With DFT (r2SCAN), we obtain for orthorhombic Pb$_3$F$_5$I (Cmc2$_1$, No. 36) a hole mass (harmonic mean over directions) of 1.640 m_e.
With DFT (LDA), we obtain for monoclinic Zn$_5$Mg$_3$O$_8$ (Cm, No. 8) (-2.25% biaxial strain parallel to (100), zero out-of-plane strain) a hole mass (harmonic mean over directions) of 0.713 m_e.
With DFT (r2SCAN), we obtain for tetragonal ZrHfBaSrO$_6$ (P4/mmm, No. 123) (remark: doubtful) a hole mass (harmonic mean over directions) of 1.261 m_e.
Calculations on trigonal Zr$_2$HfO$_6$ (P$\bar{3}$m1, No. 164) with GLLB-SC yield a hole mass (harmonic mean over directions) of 0.837 m_e.